First-principles data

## CaWO4 in I41/a, (101) surface, 14.2 Å film
hybrid DFT (HSE06) results
electron affinity: 1.35 eV

## tetragonal KNa4I5(110) surface in I4/mmm, 9.8 Å film
MS-PBEl results
electron affinity: 1.41 eV

## RbTlAu2I4 in I222, (001) surface, 4.3 Å film
hybrid DFT (HSE06) results
electron affinity: 2.51 eV

## monoclinic Li3OsO4(010) surface in C2/m, 5.8 Å film
DFT (PBEsol) results
remark: not the ground state; doubtful: the cell isn't fully relaxed
electron affinity: 4.33 eV

## orthorhombic GaO(010) surface in Immm, 9.9 Å film
r2SCAN+rVV10 results
electron affinity: 2.93 eV

## trigonal CsKCd2Sb2(11-20) surface in P-3m1, 7.2 Å film
PBEsol+D3(BJ) results
electron affinity: 3.22 eV

## orthorhombic TlMnCl3(001) surface in Pnma, 7.2 Å film
DFT (PBEsol) results
electron affinity: 3.68 eV

## orthorhombic NaAuO2(100) surface in Cmcm, 5.4 Å film
DFT (r2SCAN) results
electron affinity: 3.91 eV

## orthorhombic In2Al3Sb5(010) surface in Imm2, 11.1 Å film
DFT (r2SCAN) results
electron affinity: 4.02 eV

## monoclinic CdSnO3(010) surface in P21/m, 9.8 Å film
DFT (LDA) results
electron affinity: 5.31 eV

## rhombohedral MgCdZn3Te5(11-20) surface in R3m, 6.6 Å film
vdW-DF2 results
electron affinity: 3.98 eV

## WMoSSe3 in P21/m, sheet, 4 layers
TM results
electron affinity: 3.81 eV